First-principles data

optB86b-vdW predicts that MgAl2SnO6 (space group #155) (at 12 gigapascals) has a reciprocal of the direction-averaged inverse hole effective mass of 0.716 m_0.

LDA predicts that BiSb3Se4Te2 (space group R3m) (remark: doubtful: the gap is so narrow that the bands may be inverted) has a reciprocal of the direction-averaged inverse hole effective mass of 0.126 m_0.

PBE predicts that ordered In0.5Ga0.125Al0.375N (space group #8) ((001) plane strained biaxially by +0.5%) has a reciprocal of the direction-averaged inverse hole effective mass of 0.384 m_0, a total energy per atom referenced to zero strain of 0.509 meV/atom and a half-trace of the in-plane stress tensor (compression negative) of 1.330 GPa.

PBE+U+D3(BJ) predicts that Na2CuSi2O6 (space group #14) has a reciprocal of the direction-averaged inverse hole effective mass of 4.787 m_0 and a maximum local spin moment of 0.670 Bohr magnetons.

r2SCAN gives GaAl5As6 (space group #25) a reciprocal of the direction-averaged inverse hole effective mass of 0.244 m_0.

PBEsol gives a 2D sheet of GeBi2Te4 (uniaxial ε = +1% along the shortest lattice translation) (remark: doubtful: the k-points may have missed a band edge, or a crossing of bands) a reciprocal of the direction-averaged inverse hole effective mass of 0.577 m_0.

revTPSS predicts that Sc3TaO7 (space group #20) ((001) plane strained biaxially by +2%) (remark: doubtful) has a reciprocal of the direction-averaged inverse hole effective mass of 1.535 m_0.

PBEsol predicts that tetragonal Ruddlesden-Popper Sr3Hf2O7 (space group I4/mmm) (at 1.5 GPa) has a reciprocal of the direction-averaged inverse hole effective mass of 1.342 m_0.

r2SCAN gives Ga4Al2P5As (space group #8) ((001) plane strained biaxially by +1%) a reciprocal of the direction-averaged inverse hole effective mass of 0.317 m_0.

GFN1-xTB (tight binding) predicts that NaAg3I4 (space group #215) ((001) plane strained biaxially by -0.75%) has a reciprocal of the direction-averaged inverse hole effective mass of 0.725 m_0, a total energy per atom referenced to zero strain of 0.308 meV/atom and a half-trace of the in-plane stress tensor (compression negative) of -0.173 GPa.

PBEsol predicts that ordered Ge0.25Si0.75O2 (space group #5) ((001) plane strained biaxially by +2%) has a reciprocal of the direction-averaged inverse hole effective mass of 2.299 m_0.

PBEsol gives CsRbTeI6 (space group #216) (remark: doubtful) a reciprocal of the direction-averaged inverse hole effective mass of 0.749 m_0.

BLYP predicts that MnTiO3 (space group R3c) (at 2 GPa) (remark: doubtful) has a reciprocal of the direction-averaged inverse hole effective mass of 4.828 m_0.

PBE predicts that ordered Mg0.25Zn0.75O (space group #25) ((001) plane strained biaxially by -1.5%) (remark: doubtful) has a reciprocal of the direction-averaged inverse hole effective mass of 0.597 m_0.

mBJ gives ordered Cd0.4Zn0.6S (space group #160) ((11-20) plane strained biaxially by -1%) a reciprocal of the direction-averaged inverse hole effective mass of 0.724 m_0.

PBEsol gives Zn8S5Se3 (space group P3m1) (+2% biaxial strain in the (0001) plane) a reciprocal of the direction-averaged inverse hole effective mass of 0.395 m_0, a total energy per atom referenced to zero strain of 6.707 meV/atom and a half-trace of the in-plane stress tensor (compression negative) of 2.738 GPa.